Calculated properties

Mg₂HfGeO₆ (R3) | G0W0+BSE | index of refraction at 589 nm (excitons included): 1.954
BiSbSSeTe (C2/m) | SevenNet-0 (machine-learned potential) (remark: doubtful: it includes the strain energy of another functional's geometry) | enthalpy of mixing ΔH_mix from the C2/m end members Sb₂SSeTe and Bi₂SSeTe: -4.112 meV atom⁻¹
Hf₃O (P6₃22) | DFT (PBEsol) | formation energy per atom: -1.41 eV/atom
RhAl₃ (P6₃/mmc) | r2SCAN meta-GGA | calculated band gap: 0.00 eV
Cs₄AuHCl₂ (P2/m), O substitutional on Cl (site 1 of 2), substitution level 1/8 | HSE06 hybrid DFT | calculated E_LUMO − E_HOMO: 1.883 eV | total spin moment per cell: 1 Bohr magnetons | highest spin magnetic moment among all atomic sites: 0.958 Bohr magnetons
CdSiPAs (010) surface (Cc), t_film = 4.1 Å | HISS | conduction band minimum below the vacuum level: 4.12 eV
BaNiF₆, (11-20) thin film, thickness ≈ 11 Å, Cl substituted for the outermost F | r2SCAN meta-GGA | mean density of states in a window of roughly ±0.2 eV centred on EF: 0.199 states/eV per atom | spin polarisation of the electronic states near the Fermi level: 71.15 % | highest spin magnetic moment among all atomic sites: 1.223 Bohr magnetons
Mn5Si3-type Zr₅Si₃ | r2SCAN meta-GGA | cell length a: 7.995 Å | unit-cell parameter c: 5.572 Å [experiment: a = 7.886, c = 5.558 Å (Mn5Si3 type)]
Zr₃Ir₂NiZn₂Ga (Cm), Hf substitutional on Zr (site 1 of 2), substitution level 1/9 | rVV10 (remark: doubtful: it includes the strain energy of another functional's geometry) | substitution energy E_sub: 0.03 eV
NaCuZrTe₃ (100) surface (Pnma), t_film = 7.4 Å | r2SCAN meta-GGA | conduction band minimum below the vacuum level: 3.52 eV
Li2SrAg2P2 (R-3m), (10-11) surface, 3.7 Å film | rev-vdW-DF2 | mean density of states in a window of roughly ±0.2 eV centred on EF: 0.193 states/eV per atom
BaIrSbO₆ (P312) | MACE-MPA-0 (machine-learned potential) | lowest zone-center optical phonon frequency (negative if imaginary): 80.96 1/cm